Simulation summary

HfO2 (Pca21), vacancy of Hf next to a vacancy of O, charge -3, spin 1/2, on the O site with 3 Hf at a mean 2.10 Å, about C1 symmetry, nucleus: O with 4 Hf at 2.11 to 2.30 Å, 2.22 Å from the atom with the most spin by r²SCAN on HSE06 geometries (remark: the electron may be partly the host's own) => ¹⁷O nuclear quadrupole coupling e²Qq/h -1.26 MHz, N↑ − N↓ in the atom's Voronoi cell 0.083 electrons
quartz (silica) (P3221, trigonal), hafnium-oxygen pair (Hf_{Si}–O_{i}), charge -1, spin 1/2, about C1 symmetry, nucleus: O with 1 Si at 1.79 Å, 1 Hf at 2.04 Å and 1 O at 2.05 Å, part of the defect and with the most spin by r²SCAN on HSE06 geometries => ¹⁷O nuclear quadrupole coupling e²Qq/h -8.05 MHz, N↑ − N↓ in the atom's Voronoi cell 0.561 electrons